Formula	Method	Remark	Hopping rate per path in the easiest direction at 25 °C [s⁻¹]	Hopping rate per path in the easiest direction at 100 °C [s⁻¹]	Hopping rate per path in the easiest direction at 250 °C [s⁻¹]	Hopping rate per path in the easiest direction at 400 °C [s⁻¹]
single Cu adatom on Nb(1 ML, pseudomorphic)/Mo(110)	transition-state theory on r²SCAN+rVV10	not checked against measurements; the added element's arrangement is assumed	7e+07	5e+08	4.7e+09	1.6e+10
one Ru ad-atom on Ru(0001) covered by 1.0 ML of pseudomorphic Au	transition-state theory on PBEsol with r²SCAN+rVV10's prefactor	not checked against measurements; the added element's arrangement is assumed; only a scale, as the barrier is under 3 kT	2.4e+11	3.8e+11	6.5e+11	8.6e+11